First-principles data

GaMn2Pd9 [P4/mmm, #123]; r²SCAN; electrons per atom (filled shells, Ga 4p) 2.0; band centre from the Fermi level (filled shells, Ga 4p) -3.90 eV
K2Mg(CO3)2 [R-3m]; r²SCAN; mean Bader charge (K) 0.86 e; mean Bader charge (Mg) 1.80 e; mean Bader charge (C) 2.36 e; mean Bader charge (O) -1.37 e